Calculated properties

When interstitial hydrogen in amorphous indium gallium zinc oxide (In:Ga:Zn = 2:1:2) (averaged over samples) is calculated with r2SCAN + transition-state theory (remark: a learned potential made the glass; the activation energy is too high, to judge by measurements), the log₁₀(D / cm² s⁻¹) at 100 °C for E<sub>F</sub> = E<sub>CBM</sub>, including trapping at q = -1 is -18.0, the log₁₀(D / cm² s⁻¹) at 200 °C for E<sub>F</sub> = E<sub>CBM</sub>, including trapping at q = -1 is -14.5, the log₁₀(D / cm² s⁻¹) at 300 °C for E<sub>F</sub> = E<sub>CBM</sub>, including trapping at q = -1 is -12.3 and the log₁₀(D / cm² s⁻¹) at 400 °C for E<sub>F</sub> = E<sub>CBM</sub>, including trapping at q = -1 is -10.7. We ran r2SCAN+rVV10 on a gain peak (mostly the rock of CH3 bonded to N) in the infrared difference spectrum (after less before, reacting groups only, field normal to the surface, 20 cm-1 line width) of the step N-H* + Hf(NMe2)4 → N-Hf(NMe2)3* + HNMe2 on NH<sub>2</sub>/H-terminated AlN(10-10) (one NH<sub>2</sub> on each surface Al, one H on each surface N) (0.9 nm² supercell) (remark: noisy force constants; the product may have lower forms) and found that its harm. freq. is 1265 1/cm. When gaseous Si(iBu)F2 (name: difluoro(isobutyl)silicon) is calculated with ωB97M-V without VV10//ωB97X-D3(BJ), the μ<sub>tot</sub> is 2.67 D. When gaseous TiBr4 is calculated with PBE0-D3(BJ), the molecular dipole is 0.00 D, the HOMO level is -8.73 eV, the theoretical E<sub>gap</sub> (HOMO-LUMO) is 5.10 eV, the zero-point energy (ZPE) is 11.0 kJ mol⁻¹, the S° at T = 298 K is 387 J/(mol K) and the harmonic wavenumber of the strongest infrared band is 399 1/cm. When interstitial Li adjacent to C replacing Si in α-quartz SiO<sub>2</sub> (#154) (defect charge of -1) is calculated with r²SCAN (remark: such values missed their lab check), the initial-state O 1s core-level shift ΔE<sub>B</sub> with respect to the perfect crystal for the atom at 3.9 Å from the defect centre is -0.29 eV, the initial-state O 1s core-level shift ΔE<sub>B</sub> with respect to the perfect crystal for the atom at 4.0 Å from the defect centre is -0.38 eV, the initial-state O 1s core-level shift ΔE<sub>B</sub> with respect to the perfect crystal for the atom at 4.2 Å from the defect centre is -1.20 eV, the initial-state Si 2p core-level shift ΔE<sub>B</sub> with respect to the perfect crystal for the atom at 4.2 Å from the defect centre is -0.52 eV, the initial-state O 1s core-level shift ΔE<sub>B</sub> with respect to the perfect crystal for the atom at 4.4 Å from the defect centre is -0.66 eV and the initial-state O 1s core-level shift ΔE<sub>B</sub> with respect to the perfect crystal for the atom at 4.6 Å from the defect centre is -1.24 eV. When substitutional Te on the As site at the (111) extrinsic stacking fault in GaAs (#216) (defect charge of +1) is calculated with r2SCAN (VASP), the Bader charge of Te at the site nearest the fault plane is -0.5 e, the d<sub>min</sub>(Te–Ga) at the site closest to the fault plane is 2.685 Å, the off-site shift Δr(Te) at the site closest to the fault is 0.01 Å, the Bader charge of Te far from the fault is -0.5 e, the d<sub>min</sub>(Te–Ga) far from the fault is 2.684 Å and the off-site shift Δr(Te) at a site remote from the fault is 0.00 Å. When an O atom (bonded to 1 In and 2 Zn; to 2 In and 1 Zn without the defect; 2.15 Å from the defect) at an O vacancy (charge +2; the missing O was bonded to 2 In and 1 Zn; nearest metals Zn at 2.0 Å, In at 2.5 Å, In at 2.6 Å, Zn at 2.8 Å and Zn at 3.0 Å) in amorphous InGaZnO<sub>4</sub> cooled from the melt at 270 K/ps is calculated with r²SCAN (remark: not checked against measurements; a learned potential made the glass; includes a lasting rearrangement of the glass; without the cell's charged background, about 0.2 eV higher per unit of positive charge; with the core hole its sign may differ), the O 1s BE shift (initial state only) vs. mean O BE of the defect-free film is -0.39 eV and the ΔE<sub>B</sub>(O 1s, initial state) with respect to the same site in the defect-free cell is -0.26 eV. When an inhibitor layer of thiophene (bound by thiophene → C4H4S*) on clean Ru(0001) surface (1.57 nm² surface unit cell) is calculated with r2SCAN+rVV10 (remark: this method missed its lab check on layers' densities and losses; a denser layer of further products may form), the stepwise reaction energy per added molecule for a coverage increase from 1.9 to 2.5 molecules/nm² is -2.70 eV.